Calculated properties

compound & space group & method & ruthenium 4d occupation number per atom & normalized first moment of the occupied Ru 4d projected density of states about E_F [eV] & niobium 4d occupation number per atom & normalized first moment of the occupied Nb 4d projected density of states about E_F [eV] & oxygen 2p occupation number per atom & normalized first moment of the occupied O 2p projected density of states about E_F [eV] \\
\hline
Na₂RuNbO₆ & P2₁/c & r2SCAN meta-GGA & 5.5 & -4.56 & 2.6 & -4.51 & 4.9 & -3.23 \\